{"compound": "clean (110) facet of rutile-structured SnO2", "system": "ligand transfer O* + COCl2 → O-COCl* + Cl*, which hands Cl to a top Sn atom (originally bonded to 5 O), in-plane supercell area: 1.29 nm2", "method": "transition-state theory on rev-vdW-DF2//r²SCAN+rVV10", "remark": "not checked against measurements; sensitive to the slab's thickness", "log₁₀ k at 150 °C (k in s⁻¹, from the initial state)": 9.9, "log₁₀ k at 250 °C (k in s⁻¹, from the initial state)": 10.3, "log₁₀ k at 350 °C (k in s⁻¹, from the initial state)": 10.6}
{"compound": "amorphous GaZnO_x (Ga/Zn = 1/5)", "system": "Zn atom (with a share of the trapped electrons; neighbours O at 1.97, 2.00 and 2.00 Å; nearest metal Zn at 2.35 Å; 4.81 Å from the defect) at interstitial H (charge -1; as a hydroxyl; nearest metals Zn at 2.4 Å, Zn at 2.5 Å, Zn at 2.6 Å, Zn at 2.6 Å and Zn at 2.8 Å)", "method": "HSE06 on r²SCAN geometries", "remark": "such values missed their lab check; a learned potential made the glass; it may ionize in a larger cell; metals trap two of the electrons, and in HSE06 such forms are almost never as stable as charge +1; includes a lasting rearrangement of the glass", "⁶⁷Zn quadrupolar coupling constant C_Q [MHz]": 6.1, "asymmetry parameter η of the electric field gradient tensor": 0.59}
{"compound": "Si", "system": "substitutional technetium, total magnetic moment 1 μB for q = 0 and 0 μB for q = -1", "method": "HSE06", "configuration coordinate displacement ΔQ for the 0/-1 transition [amu^½ Å]": 0.64, "maximum atomic displacement between charge states 0 and -1 [Å]": 0.04}
{"compound": "bare Ag(111) surface", "system": "etch step ClF3(g) → ClF2 (on 3 Ag) + F (on 3 Ag) (ClF3 breaking its Cl-F bond), in-plane supercell area: 1.15 nm2", "method": "RPBE//r²SCAN+rVV10", "remark": "not checked against measurements", "reaction energy with the separated reactants as the zero of energy [eV]": -3.22}
{"compound": "a-In–Ga–Zn–O with cation ratio In:Ga:Zn = 5:1:3", "system": "O atom (bonded to 4 In at 2.11 to 2.21 Å), pristine structure from quench run 5", "method": "HSE06 on r²SCAN geometries", "remark": "such values missed their lab check; a learned potential made the glass", "¹⁷O C_Q [MHz]": 2.40}
{"compound": "aqueous cleavage of the Si-Si bond of SiH(NH2)2-SiH3 (a cluster model of silicon-rich nitride) by water", "system": "extra explicit H2O: 3, medium: pure water, mechanism: associative", "method": "r²SCAN-D4/SMD//B3LYP-D4", "remark": "this method missed its lab check", "ΔG(separated reactants → adduct IM3) at 25 °C [kJ mol⁻¹]": -30.1, "Gibbs energy of the fourth transition state relative to the separated reactants (Si-Si breaks, 25 °C) [kJ/mol]": 2.0, "Gibbs free energy of INT4 relative to the separated reactants (bond broken, new group on the centre) at 25 °C [kJ mol⁻¹]": -39.6, "ΔG‡ of TS5 measured from the separated reactants (H-transfer step, 25 °C) [kJ mol⁻¹]": -41.7, "Gibbs free energy of the product complex relative to the separated reactants at 25 °C [kJ mol⁻¹]": -128.7}
{"compound": "K_i in amorphous Ru70Ta30", "system": "starting positions at the largest voids, after relaxation, mean over sites", "method": "r²SCAN", "remark": "this method missed its lab check; a learned potential made the glass; other atoms move most in some hops; single hops understate the barrier to diffusion", "activation energy of the lowest-barrier elementary jump [eV]": 1.79}
{"compound": "AlCpCl2* → AlCpCl* + Cl* on the Al/Co-terminated CoAl(110) surface", "method": "r²SCAN+rVV10//rev-vdW-DF2", "remark": "the same calculation in rev-vdW-DF2 missed its lab check; an adsorbate's ring lies on the surface, and has nearly left its metal; the slab's lower magnetic state isn't used", "forward activation barrier from the adsorbed reactant [eV]": 0.06}
{"compound": "a-InGaZnO4 terminated by OH at an areal density of 6.9 nm⁻²", "system": "band of the O-H stretch of OH bonded to Ga and In (2 modes per cell) at the reacting site before the step O-H* + AlMe3 → O-AlMe2* + CH4, slab model with a cell area of 1.2 nm²", "method": "rev-vdW-DF2", "remark": "one small patch, and a learned potential made the glass", "bond length averaged over the stretching bonds [Å]": 0.974}
{"compound": "a-In–Ga–Zn–O with cation ratio In:Ga:Zn = 1:3:2", "system": "Zn atom (bonded to 5 O; 3.94 Å from the defect) at an O vacancy holding one H (charge -1; as H on metal; the missing O was bonded to 2 Ga and 1 Zn; nearest metals Ga at 1.6 Å, Zn at 1.7 Å, Ga at 1.9 Å, Ga at 2.9 Å and Zn at 3.4 Å)", "method": "r²SCAN", "remark": "not checked against measurements; a learned potential made the glass; it may ionize in a larger cell; metals trap two of the electrons, and in HSE06 such forms are almost never as stable as charge +1; without the cell's charged background, about 0.2 eV higher per unit of positive charge; with the core hole its sign may differ", "Zn 1s BE shift (initial state only) vs. mean Zn BE of the defect-free film [eV]": -0.18, "Zn 1s binding energy shift without final-state effects, relative to the same atom in the absence of the defect [eV]": -0.12}
{"compound": "reaction Rh(acac)(cod)* → Rh(cod)* + acac* on Rh(100)", "system": "acac: acetylacetonate, cod: 1,5-cyclooctadiene", "method": "RPBE//rev-vdW-DF2", "remark": "this method puts whole depositions too far uphill", "energy change of the surface reaction, each species adsorbed on its own [eV]": -0.85}
{"compound": "Ru(C6H6)(CHD)-based thermal ALD of Ru on a Ru(10-11) substrate with H2 as the counter-reactant", "system": "doses: 10 Pa for 2 s then 100 Pa for 10 s, with 5 s purges, chd: 1,3-cyclohexadiene", "method": "a mean-field microkinetic model on RPBE//rev-vdW-DF2 (worse than guessing on published processes)", "remark": "this model missed its lab check; the model has no sink for the precursor's carbon, so any that stays limits growth; no growth of Ru; that may be false, as this functional puts deposition too far uphill", "net areal density of Ru atoms added per cycle at 100 °C [atoms/nm²]": 0.00, "net areal density of Ru atoms added per cycle at 200 °C [atoms/nm²]": 0.00, "net areal density of Ru atoms added per cycle at 300 °C [atoms/nm²]": 0.00, "net areal density of Ru atoms added per cycle at 400 °C [atoms/nm²]": 0.00}